Calculated properties

[r2SCAN+rVV10] BaSrSeS (space group R3m): avg. Bader vol. (Ba) = 27.4 Å^3, avg. Bader vol. (Sr) = 19.7 Å^3, avg. Bader vol. (Se) = 41.4 Å^3, avg. Bader vol. (S) = 37.4 Å^3
[r2SCAN+rVV10] Hf₃NbS₈ (space group No. 166): avg. Bader vol. (Hf) = 12.0 Å^3, avg. Bader vol. (Nb) = 12.4 Å^3, avg. Bader vol. (S) = 27.1 Å^3
[r2SCAN] monoclinic Al₃B₄GdO₁₂ (space group No. 5): avg. Bader vol. (Gd) = 14.1 Å^3, avg. Bader vol. (Al) = 3.2 Å^3, avg. Bader vol. (B) = 1.4 Å^3, avg. Bader vol. (O) = 12.7 Å^3
[r2SCAN+rVV10] AsCsGeTe₃ (space group No. 11): avg. Bader vol. (Cs) = 38.8 Å^3, avg. Bader vol. (Ge) = 21.7 Å^3, avg. Bader vol. (As) = 19.6 Å^3, avg. Bader vol. (Te) = 41.7 Å^3
[r2SCAN] Ce₂Mg₁₇Ru₄ (space group No. 121): avg. Bader vol. (Ce) = 22.5 Å^3, avg. Bader vol. (Mg) = 11.3 Å^3, avg. Bader vol. (Ru) = 61.9 Å^3
[r2SCAN] CuLaSi₃ (space group No. 107): avg. Bader vol. (La) = 20.7 Å^3, avg. Bader vol. (Cu) = 14.9 Å^3, avg. Bader vol. (Si) = 17.7 Å^3
[r2SCAN] Pt₂RhSi (space group No. 12): avg. Bader vol. (Pt) = 17.2 Å^3, avg. Bader vol. (Rh) = 14.7 Å^3, avg. Bader vol. (Si) = 8.2 Å^3
[r2SCAN] Pd4Pt5Zn2 (space group C2/m): avg. Bader vol. (Pd) = 14.6 Å^3, avg. Bader vol. (Pt) = 16.6 Å^3, avg. Bader vol. (Zn) = 10.6 Å^3